DFT results

* Co4 Mn3 (R-3m, rhombohedral): PBEsol calculated E_g 0.00 eV
* Nb1 Ta6 W5 (Immm, orthorhombic), (001) plane strained biaxially by -1.5%, remaining dimensions unchanged: HISS calculated E_g 0.00 eV
* C6H8N2O2 (P21/c, monoclinic), under 0.5 GPa: HSE12s calculated E_g 3.21 eV
* Mg2 Pb1 Se2 Te1 (Cmc21, orthorhombic), in the Mg2CdSe2Te lattice: HSE06 calculated E_g 2.21 eV
* Ir1 Os2 (C2/m, monoclinic): v2-sregTM calculated E_g 0.00 eV
* O6 Sc1 Y3 (R-3, rhombohedral): r2SCAN calculated E_g 5.17 eV
* Co8 Nb3 Zn1 (P3m1, trigonal): r2SCAN calculated E_g 0.00 eV
* C4H6N4O3Te2 (P-1): HSE06+D3(BJ) calculated E_g 3.48 eV
* Hg1 Li2 Se4 Si1 (Ama2, orthorhombic): HSE06 calculated E_g 2.05 eV
* Be2SnGePAs3 (P1): N12 calculated E_g 0.77 eV
* O7 Si2 Y2 (Fd-3m, cubic): optPBE-vdW calculated E_g 5.03 eV
* chalcopyrite CdGeAs2 (I-42d, tetragonal), under 2 GPa: vdW-DF-C09 calculated E_g 0.00 eV [experimental value: CdGeAs2 (chalcopyrite, I-42d) at ambient pressure: band gap 0.53 eV (298 K)]
* I6 Li2 Re1 (P-31m, trigonal): HSE06 (remark: not the ground state) calculated E_g 1.96 eV
* C12H12S4 (P21/c): rVV10 (remark: doubtful: the cell isn't fully relaxed) calculated E_g 1.33 eV
* Mo1 W2 (Cmcm, orthorhombic), +0.8% (001) biaxial strain: PBEsol calculated E_g 0.00 eV
* Ag4 Cu1 In1 (F-43m, cubic): HSE06 calculated E_g 0.00 eV
* B1 Pt4 U1 (P6/mmm, hexagonal), +0.5% (11-20) biaxial strain: PBEsol+SOC calculated E_g 0.00 eV
* Co5 Cu2 Ru1 (Immm, orthorhombic): PBEsol+DMFT calculated E_g 0.00 eV
* Pb2 Se1 Te3 Zn2 (P3m1, trigonal): HSE06 calculated E_g 1.06 eV
* Ag2 Ga2 Y1 (I4/mmm, tetragonal): HSE06 calculated E_g 0.00 eV
* thortveitite-type Zn2V2O7, -3% (001) biaxial strain: HSEsol calculated E_g 3.70 eV
* MnTaMoIr (P4/nmm): rVV10 calculated E_g 0.00 eV
* Al1 Mn2 Si1 (I4/mmm, tetragonal), spin polarisation off: r²SCAN-L calculated E_g 0.00 eV
* Co3 Ir2 (I4/mmm, tetragonal): MVS calculated E_g 0.00 eV